Computed values

## layer of adsorbed CO on Si-terminated HfSi(210) (lattice parameters b < c < a), cell cross-section 1.07 nm^2
optB88-vdW//rev-vdW-DF2 results
remark: not checked against measurements
mean adsorption energy per adsorbate (negative if bound) (0.9 per nm²): -1.39 eV
mean adsorption energy per adsorbate (negative if bound) (3.7 per nm²): -1.34 eV
mean adsorption energy per adsorbate (negative if bound) (5.6 per nm²): -1.35 eV
mean adsorption energy per adsorbate (negative if bound) (7.5 per nm²): -1.32 eV
mean adsorption energy per adsorbate (negative if bound) (9.4 per nm²): -1.21 eV
mean adsorption energy per adsorbate (negative if bound) (11.2 per nm²): -1.06 eV

## layer of adsorbed NO on Si-terminated TiSi(210) (lattice parameters b < c < a), cell cross-section 0.97 nm^2
optB88-vdW//rev-vdW-DF2 results
remark: not checked against measurements; the surface itself rearranges; a forced packing, past saturation
mean adsorption energy per adsorbate (negative if bound) (13.3 per nm²): -1.84 eV

## CO on Ru(0001), cell cross-section 1.02 nm^2
RPBE//rev-vdW-DF2 results
mean adsorption energy per adsorbate (negative if bound) (1.0 per nm²): -1.65 eV
mean adsorption energy per adsorbate (negative if bound) (3.9 per nm²): -1.62 eV
mean adsorption energy per adsorbate (negative if bound) (5.9 per nm²): -1.55 eV
mean adsorption energy per adsorbate (negative if bound) (7.9 per nm²): -1.46 eV
mean adsorption energy per adsorbate (negative if bound) (9.8 per nm²): -1.32 eV
mean adsorption energy per adsorbate (negative if bound) (11.8 per nm²): -1.26 eV

## CH3 adlayer on the Si-terminated NiSi2(111) surface, cell cross-section 1.15 nm^2
r²SCAN+rVV10//rev-vdW-DF2 results
remark: not checked against measurements; the surface itself rearranges
mean adsorption energy per adsorbate (negative if bound) (8.7 per nm²): -2.28 eV
mean adsorption energy per adsorbate (negative if bound) (9.5 per nm²): -2.09 eV

## NH3 overlayer on C54 TiSi2(131) (mixed Si/Ti termination, a < b < c), cell cross-section 1.11 nm^2
r²SCAN+rVV10//rev-vdW-DF2 results
remark: not checked against measurements
mean adsorption energy per adsorbate (negative if bound) (0.9 per nm²): -1.57 eV
mean adsorption energy per adsorbate (negative if bound) (3.6 per nm²): -1.19 eV
mean adsorption energy per adsorbate (negative if bound) (5.4 per nm²): -0.91 eV
mean adsorption energy per adsorbate (negative if bound) (6.3 per nm²): -0.82 eV

## AlF adsorbed on Al-terminated γ-TiAl(110), cell cross-section 1.37 nm^2
optB88-vdW//rev-vdW-DF2 results
remark: not checked against measurements; at best metastable in rev-vdW-DF2
mean adsorption energy per adsorbate (negative if bound) (11.7 per nm²): -1.83 eV

## AlF on Rh(111), cell cross-section 1.01 nm^2
rev-vdW-DF2 results
remark: not checked against measurements; lies above a mixture of thinner and denser layers in rev-vdW-DF2
mean adsorption energy per adsorbate (negative if bound) (4.0 per nm²): -3.47 eV
mean adsorption energy per adsorbate (negative if bound) (6.0 per nm²): -3.42 eV
mean adsorption energy per adsorbate (negative if bound) (9.9 per nm²): -3.45 eV

## NH3 adlayer on the Mo/Si-terminated (110) surface of tetragonal MoSi2, cell cross-section 1.25 nm^2
RPBE//rev-vdW-DF2 results
remark: not checked against measurements; a forced packing, past saturation; the program warned about an electronic state
mean adsorption energy per adsorbate (negative if bound) (6.4 per nm²): -0.20 eV
mean adsorption energy per adsorbate (negative if bound) (7.2 per nm²): -0.06 eV